Computed values

crystal; case; functional; remark; oxygen-17 quadrupolar coupling C_Q [MHz]
amorphous InGaZnO4; "O atom (bonded to 2 In and 1 Zn; 2.89 Å from the defect) at an O vacancy holding one H (charge -1; as H on metal; the missing O was bonded to 3 In and 1 Ga; nearest metals In at 1.6 Å, In at 1.8 Å, In at 2.2 Å, Zn at 3.5 Å and Ga at 3.6 Å)"; LAK on r²SCAN geometries; "such values missed their lab check; a learned potential made the glass; metals trap two of the electrons, and in HSE06 such forms are almost never as stable as charge +1"; 4.61